Calculated properties

* ordered Sn$_{0.7}$Ge$_{0.3}$O$_{2}$ (P2/c): DFT-r2SCAN density 6.87 g/cm³, energy above competing phases 32 meV/atom, cohesive energy 4.82 eV/atom
* ordered Mg$_{0.8}$Cd$_{0.2}$S (C2/m): r2SCAN+rVV10 volume 18.0 Å³/atom
* Cs$_{4}$SnSe$_{4}$ (P-43n), no spin: DFT-r2SCAN density 4.10 g/cm³, cohesive energy 3.04 eV/atom
* Li$_{11}$Ti$_{24}$N$_{36}$ (P2/m): DFT-r2SCAN magnetic moment 0.00 μB/atom
* Pd$_{2}$CuAg (P4/mmm): DFT-r2SCAN volume 14.7 Å³/atom
* ZnWO4 (Cmcm): r2SCAN+U magnetic moment 0.00 μB/atom
* Bi$_{2}$Zn$_{2}$Sb$_{4}$Te$_{4}$Se$_{2}$S$_{5}$ (P-3m1), neutral vacancy on the Zn sublattice: r2SCAN+rVV10 change of the net moment by a vacancy 0.00 μB
* Sm$_{5}$ZrN$_{6}$ (P6$_{3}$/mmc), (11-20)-oriented surface: DFT-r2SCAN work function 2.44 eV
* alpha-Bi$_{2}$Ti$_{4}$O$_{11}$: r2SCAN+rVV10 density 6.32 g/cm³, energy above competing phases -1 meV/atom, cohesive energy 6.11 eV/atom [expt.: density = 6.1 g/cm³ (single crystal, pycnometric)]
* Co$_{12}$Zn$_{3}$InN$_{3}$ (R3m): DFT-r2SCAN formation energy 0.03 eV/atom
* B3 ZnO: r2SCAN's harmonic phonons zero-point shift of the gap at a fixed lattice, with r2SCAN's phonons -199 meV, shift of the gap at 300 K at a fixed lattice, with r2SCAN's phonons -270 meV
* LaSc18Hf5N24 (I4/mmm): DFT-r2SCAN Young's modulus 403 GPa
* NiIr$_{7}$ (Fm-3m): DFT-r2SCAN formation energy 0.01 eV/atom
* Lu15Co16Ni17 (F-43m), neutral Ni vacancy, Ni-rich: DFT-r2SCAN formation energy -0.07 eV
* Te$_{2}$S (C2), (110)-oriented surface: r2SCAN+rVV10 (remark: may be polar) surface energy 0.29 J/m2
* CaBi$_{2}$O$_{4}$ (C2/c), (10-1)-oriented surface: DFT-r2SCAN surface energy 0.28 J/m2
* KBTeO$_{5}$ (Pna2$_{1}$), (210)-oriented surface: DFT-r2SCAN surface energy 0.94 J/m2
* B33 ZrCo, (101)-oriented surface: DFT-r2SCAN surface energy 1.94 J/m2
* CsBa$_{2}$W$_{2}$ReO$_{12}$ (C2/c): DFT-r2SCAN volume 18.1 Å³/atom
* MgPt$_{2}$Ru$_{2}$IrO$_{12}$ (Cmmm): DFT-r2SCAN density 8.69 g/cm³, energy above competing phases 23 meV/atom, cohesive energy 4.83 eV/atom, states at Fermi level 0.36 per eV per atom
* CaGe$_{3}$ (Cmcm): DFT-r2SCAN formation energy -0.24 eV/atom
* rock-salt MgSe (Fm-3m), carriers: both: HSE06 with spin-orbit coupling where it matters, averaged at 300 K, over all directions mean hole mass in HSE06 0.90 mₑ
* BaGa (Cmcm), (010) surface: r2SCAN+rVV10 surface energy 0.39 J/m2
* Ba$_{7}$Pb(O$_{2}$)$_{8}$ (I4/mmm): DFT-HSE06 formation energy -1.71 eV/atom
* RbMg6(BF4)F12 (C2/m): DFT-PBEsol density 2.78 g/cm³, energy above competing phases 33 meV/atom
* YPtAu2 (Pmmn), (021) surface: DFT-r2SCAN work function 4.17 eV
* CeBiHf$_{10}$O$_{24}$ (P1), no spin: DFT-r2SCAN density 9.66 g/cm³, cohesive energy 7.36 eV/atom
* YBiAl$_{2}$O$_{6}$ (R3): DFT-r2SCAN magnetic moment 0.00 μB/atom
* ordered W$_{0.75}$Mo$_{0.25}$C (Imm2), isolated Cu solute atom: DFT-r2SCAN heat of solution of Cu 4.07 eV, heat of solution of Cu at saturation 4.07 eV, change of volume by one atom of Cu -0.9 Å³, excess of the heat at saturation over that from the element 0.00 eV
* TcB3O8 (P212121, orthorhombic): r2SCAN+rVV10 bulk modulus 9 GPa
* Ag11GaMoAs3Se16 (Pm): r2SCAN+rVV10 volume 25.1 Å³/atom
* Ba$_{3}$Y$_{2}$H$_{12}$ (P4/mbm): DFT-r2SCAN magnetic moment 0.00 μB/atom